Calculated properties

crystal & symmetry & case & method & result \\
\hline
Ge2SiO6 & Ibam & (110) surface & DFT (r2SCAN) & VBM depth below vacuum 8.0 eV \\
monoclinic ordered Sr$_{0.0625}$Ca$_{0.9375}$Bi$_{2}$O$_{4}$ & C2/m, No. 12 & - & r2SCAN+rVV10 & E$_{f}$ -1.9 eV per atom \\